orthorhombic TiMo$_2$TaSi$_4$ in Pmm2, no. 25, -3% uniaxial strain along [010]
functional: LDA
density of states within about 0.2 eV of the Fermi level: 0.519 states/eV per atom

trigonal Ru$_3$AgNi$_2$ in P3m1, no. 156
functional: BEEF-vdW
formation energy: 0.17 eV/atom

triclinic BaSrAgAuO$_4$ in P$\bar{1}$, no. 2
functional: r²SCAN
mean electron effective mass: 0.45 m_e

tetragonal In$_2$AlPSb$_2$ in I$\bar{4}$m2, no. 119
functional: PBEsol
lowest optical phonon at the zone centre (negative if imaginary): 46.27 cm⁻¹
mean lattice thermal conductivity at 300 K: 13.95 W/(m K)
lattice thermal conductivity across the c axis at 300 K: 15.95 W/(m K)
lattice thermal conductivity along the c axis at 300 K: 9.946 W/(m K)
mean lattice thermal conductivity at 300 K with a single isotope of each element: 14.05 W/(m K)